First-principles data

With DFT (PBEsol), we obtain for tetragonal CoMoNb2 [#123] (uniaxial [001] strain of +3.6%) a min. optical phonon freq. at Γ (imag. as negative) of 109.4 cm⁻¹.

Calculations on NbCu [P4/mmm] with BEEF-vdW yield a min. optical phonon freq. at Γ (imag. as negative) of 172.4 cm⁻¹.

With DFT (PBEsol), we obtain for monoclinic InAlGaB2N5 [#8] (biaxial ε_∥ = -0.8%, (001) plane) a min. optical phonon freq. at Γ (imag. as negative) of 113.9 cm⁻¹, a mean high-frequency relative permittivity of 5.947 and a mean long-wavelength refractive index of 2.439.

Calculations on B2 RuAl [Pm-3m] (-4.5% uniaxial strain along [111]) with rev-vdW-DF2 yield a min. optical phonon freq. at Γ (imag. as negative) of 293.0 cm⁻¹.

Calculations on orthorhombic NiPtRu2 [#65] with AM05 yield a min. optical phonon freq. at Γ (imag. as negative) of 83.41 cm⁻¹.

With DFT (PBEsol), we obtain for orthorhombic AgPdNb4 [#65] (in the Zr4PdAg lattice) a min. optical phonon freq. at Γ (imag. as negative) of -160.3 cm⁻¹.

Calculations on Ir10CoNi [I4/mmm] with PET-OMat-S (machine-learned potential) yield a min. optical phonon freq. at Γ (imag. as negative) of 77.25 cm⁻¹.

Calculations on tetragonal CdRb2F4 [#139] with DFT (PBEsol) yield a min. optical phonon freq. at Γ (imag. as negative) of 43.41 cm⁻¹, a mean high-frequency relative permittivity of 2.289, a mean long-wavelength refractive index of 1.513 and an extraordinary minus ordinary refractive index of -0.004.

Calculations on hexagonal MgCN2 [#194] (pressure: 1.5 GPa) with DFT (r2SCAN) yield a min. optical phonon freq. at Γ (imag. as negative) of 23.10 cm⁻¹, an orientation-averaged phonon thermal conductivity at 300 K of 27.09 W/(m·K), an in-plane (⊥ c) lattice thermal conductivity at 300 K of 27.61 W/(m·K), a κ_L along the c axis at 300 K of 26.06 W/(m·K) and a mean phonon thermal conductivity κ_ph at 300 K, excluding phonon-isotope scattering of 28.02 W/(m·K).

With DFT (r2SCAN), we obtain for triclinic ZnC4H4SeS3 [#1] a min. optical phonon freq. at Γ (imag. as negative) of 46.46 cm⁻¹, a mean high-frequency relative permittivity of 3.656 and a mean long-wavelength refractive index of 1.912.

Calculations on orthorhombic In5As2Sb3 [#44] (biaxial ε_∥ = -3%, (001) plane) with DFT (r2SCAN) yield a min. optical phonon freq. at Γ (imag. as negative) of 33.76 cm⁻¹.

With DFT (r2SCAN), we obtain for rhombohedral AlGa2InP4 [#160] a min. optical phonon freq. at Γ (imag. as negative) of 56.69 cm⁻¹, an orientation-averaged phonon thermal conductivity at 300 K of 33.92 W/(m·K), an in-plane (⊥ c) lattice thermal conductivity at 300 K of 40.23 W/(m·K) and a mean phonon thermal conductivity κ_ph at 300 K, excluding phonon-isotope scattering of 34.81 W/(m·K).

With PET-OMat-S (machine-learned potential), we obtain for LaNiBi [F-43m] (+1.2% shear strain between [001] and [110]) a min. optical phonon freq. at Γ (imag. as negative) of 111.9 cm⁻¹.

With hybrid DFT (HSE06), we obtain for LaIrSi3 [I4mm] a min. optical phonon freq. at Γ (imag. as negative) of 120.7 cm⁻¹.

With PET-OMAD-S+D3(BJ) (machine-learned potential), we obtain for rhombohedral CuF3 [#167] (+2.4% (10-10) biaxial strain, out-of-plane dimension fixed) a min. optical phonon freq. at Γ (imag. as negative) of 101.2 cm⁻¹.

With BLYP, we obtain for full-Heusler Co2MnSi (biaxial ε_∥ = +4.5%, (110) plane) a min. optical phonon freq. at Γ (imag. as negative) of 165.2 cm⁻¹.